[DFT-r2SCAN] gallium nitride (P6₃mc), wurtzite phase, under uniaxial tensile stress in the [101̄0] direction: smallest gallium–nitrogen separation at maximum stress between atoms that were neighbours at zero strain = 1.95 Å, longest Ga-N distance at maximum stress among pairs that are neighbours in the undeformed lattice = 2.20 Å